When Cd(C2H6OS)2(SCN)2 [P-1] is calculated with r²SCAN+rVV10, the electron density of states mass is 5.5 m_e, the effective density of conduction states at 300 K is 3.2e+20 per cm³, the distance to the next conduction band is 0.17 eV, the hole mass is 4.4 m_e, the hole density of states mass is 5.9 m_e and the effective density of valence states at 300 K is 3.6e+20 per cm³. We ran r²SCAN+rVV10 on Cs3PaCl8 [I-42m] and found that its electron density of states mass is 20 m_e, its effective density of conduction states at 300 K is 2.2e+21 per cm³, its distance to the next conduction band is 0.05 eV, its hole mass is 9.7 m_e, its hole density of states mass is 19 m_e and its effective density of valence states at 300 K is 2e+21 per cm³. When NaNd2OsO6 [P2_1/c] is calculated with r²SCAN, the electron density of states mass is 6.9 m_e, the effective density of conduction states at 300 K is 4.6e+20 per cm³, the distance to the next conduction band of its spin is 0.08 eV, the hole mass is 5.3 m_e, the hole density of states mass is 6.5 m_e and the effective density of valence states at 300 K is 4.1e+20 per cm³. We ran r²SCAN+U on NaIn2VF6 [R-3m] and found that its electron density of states mass is 7.0 m_e, its effective density of conduction states at 300 K is 4.6e+20 per cm³, its distance to the next conduction band of its spin is 1.32 eV, its distance to the conduction bottom of the other spin is 1.06 eV, its hole mass is 9.1 m_e and its hole density of states mass is 13 m_e. We ran r²SCAN+U+rVV10 on Na3Tl3VBr8 [R-3m] and found that its electron density of states mass is 0.53 m_e, its effective density of conduction states at 300 K is 9.6e+18 per cm³, its distance to the next conduction band of its spin is 0.38 eV, its distance to the conduction bottom of the other spin is 0.01 eV, its hole mass is 4.9 m_e and its hole density of states mass is 7.1 m_e. When monoclinic AlNbO4 [C2/m] is calculated with r²SCAN, the electron density of states mass is 3.0 m_e, the effective density of conduction states at 300 K is 1.3e+20 per cm³, the distance to the next conduction band is 0.07 eV, the hole mass is 7.2 m_e, the hole density of states mass is 10 m_e and the effective density of valence states at 300 K is 8.3e+20 per cm³. We ran r²SCAN on Ba4Nb2TcO12 [R3m] and found that its electron density of states mass is 8.7 m_e, its effective density of conduction states at 300 K is 6.4e+20 per cm³, its distance to the next conduction band of its spin is 0.00 eV, its distance to the conduction bottom of the other spin is 0.33 eV, its hole mass is 8.5 m_e and its hole density of states mass is 7.8 m_e. We ran r²SCAN+rVV10 on Fr3H2I [P-3m1] and found that its electron density of states mass is 0.45 m_e, its effective density of conduction states at 300 K is 7.5e+18 per cm³, its distance to the next conduction band is 1.33 eV, its hole mass is 1.4 m_e, its hole density of states mass is 2.7 m_e and its effective density of valence states at 300 K is 1.1e+20 per cm³. When BiAlO3 [Pcca] is calculated with r²SCAN, the electron density of states mass is 0.39 m_e, the effective density of conduction states at 300 K is 6.2e+18 per cm³, the distance to the next conduction band is 1.51 eV, the hole mass is 1.3 m_e, the hole density of states mass is 2.0 m_e and the effective density of valence states at 300 K is 7.2e+19 per cm³. When ordered Mg0.5Cd0.5Se0.5S0.5 [P3m1] is calculated with r²SCAN+rVV10, the electron density of states mass is 0.18 m_e, the effective density of conduction states at 300 K is 2e+18 per cm³, the distance to the next conduction band is 1.63 eV, the hole mass is 1.0 m_e, the hole density of states mass is 2.2 m_e and the effective density of valence states at 300 K is 8e+19 per cm³. We ran r²SCAN+rVV10 on BaAgAsS4 [I-4] and found that its electron density of states mass is 6.0 m_e, its effective density of conduction states at 300 K is 3.7e+20 per cm³, its distance to the next conduction band is 1.24 eV, its hole mass is 2.7 m_e, its hole density of states mass is 3.1 m_e and its effective density of valence states at 300 K is 1.4e+20 per cm³. We ran r²SCAN on CaHClF2 [P2_1/m] and found that its electron density of states mass is 1.2 m_e, its effective density of conduction states at 300 K is 3.4e+19 per cm³, its distance to the next conduction band is 0.04 eV, its hole mass is 1.8 m_e, its hole density of states mass is 8.8 m_e and its effective density of valence states at 300 K is 6.5e+20 per cm³. When C24H24N6O8S2Zn [P-1] is calculated with r²SCAN+rVV10, the electron density of states mass is 5.3 m_e, the effective density of conduction states at 300 K is 3.1e+20 per cm³, the distance to the next conduction band is 0.09 eV, the hole mass is 2.6 m_e, the hole density of states mass is 2.6 m_e and the effective density of valence states at 300 K is 1e+20 per cm³. When Mg2NiNb2O8 [C2/c] is calculated with r²SCAN+U, the electron density of states mass is 7.6 m_e, the effective density of conduction states at 300 K is 5.3e+20 per cm³, the distance to the next conduction band of its spin is 0.00 eV, the distance to the conduction bottom of the other spin is 0.33 eV, the hole mass is 3.0 m_e and the hole density of states mass is 2.8 m_e. We ran r²SCAN+rVV10 on FrRuS2 [Immm] and found that its electron density of states mass is 4.9 m_e, its effective density of conduction states at 300 K is 2.7e+20 per cm³, its distance to the next conduction band of its spin is 0.03 eV, its hole mass is 2.4 m_e, its hole density of states mass is 3.1 m_e and its effective density of valence states at 300 K is 1.4e+20 per cm³. When AlVW2O8 [P2/c] is calculated with r²SCAN+U, the electron density of states mass is 4.4 m_e, the effective density of conduction states at 300 K is 2.3e+20 per cm³, the distance to the next conduction band of its spin is 0.00 eV, the hole mass is 6.1 m_e, the hole density of states mass is 7.7 m_e and the effective density of valence states at 300 K is 5.3e+20 per cm³. When K2TbTmTe4 [P2/m] is calculated with r²SCAN+rVV10, the electron density of states mass is 1.1 m_e, the effective density of conduction states at 300 K is 2.8e+19 per cm³, the distance to the next conduction band is 0.01 eV, the hole mass is 0.51 m_e, the hole density of states mass is 0.98 m_e and the effective density of valence states at 300 K is 2.4e+19 per cm³. When K2NbF6 [P42/mnm] is calculated with r²SCAN, the electron density of states mass is 27 m_e, the effective density of conduction states at 300 K is 3.6e+21 per cm³, the distance to the next conduction band of its spin is 0.00 eV, the distance to the conduction bottom of the other spin is 0.51 eV, the hole density of states mass is 31 m_e and the effective density of valence states at 300 K is 4.3e+21 per cm³. When CmI2Br [C2/m] is calculated with r²SCAN+rVV10, the electron density of states mass is 20 m_e, the effective density of conduction states at 300 K is 2.3e+21 per cm³, the distance to the next conduction band of its spin is 0.02 eV, the hole mass is 1.3 m_e, the hole mass within layers is 1.7 m_e and the hole density of states mass is 1.5 m_e. When AcPdTaO6 [P-31c] is calculated with r²SCAN, the electron density of states mass is 9.3 m_e, the effective density of conduction states at 300 K is 7.2e+20 per cm³, the distance to the next conduction band is 0.00 eV, the hole mass is 2.8 m_e, the hole density of states mass is 5.9 m_e and the effective density of valence states at 300 K is 3.6e+20 per cm³. When C4H10Cl2GaN [P2_1/c] is calculated with r²SCAN+rVV10, the electron density of states mass is 0.76 m_e, the effective density of conduction states at 300 K is 1.6e+19 per cm³, the distance to the next conduction band is 0.22 eV, the hole mass is 5.9 m_e, the hole density of states mass is 7.2 m_e and the effective density of valence states at 300 K is 4.9e+20 per cm³. We ran r²SCAN on Rb2NaNpO4 [P2/m] and found that its electron density of states mass is 16 m_e, its effective density of conduction states at 300 K is 1.5e+21 per cm³, its distance to the next conduction band of its spin is 0.04 eV, its distance to the conduction bottom of the other spin is 0.39 eV, its hole mass is 19 m_e and its hole density of states mass is 14 m_e. We ran r²SCAN+rVV10 on CaAg2SnBr6 [R-3] and found that its electron density of states mass is 1.4 m_e, its effective density of conduction states at 300 K is 4.2e+19 per cm³, its distance to the next conduction band is 0.25 eV, its hole mass is 2.6 m_e, its hole density of states mass is 8.7 m_e and its effective density of valence states at 300 K is 6.4e+20 per cm³. When C11H14N2OS [P-1] is calculated with r²SCAN+rVV10, the electron density of states mass is 10 m_e, the effective density of conduction states at 300 K is 8.5e+20 per cm³, the distance to the next conduction band is 0.04 eV, the hole mass is 8.5 m_e, the hole density of states mass is 7.1 m_e and the effective density of valence states at 300 K is 4.8e+20 per cm³. When Na3ZnH5 [I4/mcm] is calculated with r²SCAN, the electron density of states mass is 2.6 m_e, the effective density of conduction states at 300 K is 1.1e+20 per cm³, the distance to the next conduction band is 0.00 eV, the hole mass is 1.3 m_e, the hole density of states mass is 1.2 m_e and the effective density of valence states at 300 K is 3.4e+19 per cm³. We ran r²SCAN+U on Co2Ti3W(PO4)6 [R3] and found that its electron density of states mass is 13 m_e, its effective density of conduction states at 300 K is 1.2e+21 per cm³, its distance to the next conduction band of its spin is 0.03 eV, its distance to the conduction bottom of the other spin is 0.09 eV, its hole mass is 26 m_e and its hole density of states mass is 8.0 m_e. We ran r²SCAN on Li3PuS3 [R-3] and found that its electron density of states mass is 8.2 m_e, its effective density of conduction states at 300 K is 5.9e+20 per cm³, its distance to the next conduction band of its spin is 0.00 eV, its distance to the conduction bottom of the other spin is 1.51 eV, its hole mass is 19 m_e and its hole density of states mass is 11 m_e. We ran r²SCAN+rVV10 on TlYGeBr6 [P312] and found that its electron density of states mass is 4.3 m_e, its effective density of conduction states at 300 K is 2.2e+20 per cm³, its distance to the next conduction band is 0.08 eV, its hole mass is 1.6 m_e, its hole density of states mass is 1.6 m_e and its effective density of valence states at 300 K is 5e+19 per cm³. We ran r²SCAN on SiO2 [P6_322] and found that its electron density of states mass is 0.57 m_e, its effective density of conduction states at 300 K is 1.1e+19 per cm³, its distance to the next conduction band is 1.83 eV, its hole mass is 2.7 m_e, its hole density of states mass is 4.5 m_e and its effective density of valence states at 300 K is 2.4e+20 per cm³. We ran r²SCAN+rVV10 on ordered Cs0.5Rb0.5S [Pnma] and found that its electron density of states mass is 1.5 m_e, its effective density of conduction states at 300 K is 4.8e+19 per cm³, its distance to the next conduction band is 0.00 eV, its hole mass is 3.2 m_e, its hole density of states mass is 4.9 m_e and its effective density of valence states at 300 K is 2.8e+20 per cm³. We ran r²SCAN+rVV10 on Cs2Cu2PdBr6 [C2/m] and found that its electron density of states mass is 4.6 m_e, its effective density of conduction states at 300 K is 2.5e+20 per cm³, its distance to the next conduction band is 3.01 eV, its hole mass is 4.6 m_e, its hole density of states mass is 6.0 m_e and its effective density of valence states at 300 K is 3.7e+20 per cm³. We ran r²SCAN+rVV10 on Cs3Pb2Br7 [I4/mmm] and found that its electron density of states mass is 0.85 m_e, its effective density of conduction states at 300 K is 2e+19 per cm³, its distance to the next conduction band is 0.00 eV, its hole mass is 0.33 m_e, its hole density of states mass is 0.72 m_e and its effective density of valence states at 300 K is 1.5e+19 per cm³.